K2GaAlO4 (space group P2/m) by HISS+SOC -> calculated smallest direct gap 7.019 eV, hole mass (harmonic mean over directions) 1.291 m_e, shear modulus (Hill average) 80.23 GPa, Young's modulus (Hill average) 202.2 GPa, Poisson's ratio (Hill average) 0.260, longitudinal speed of sound in a polycrystal 7.548 km/s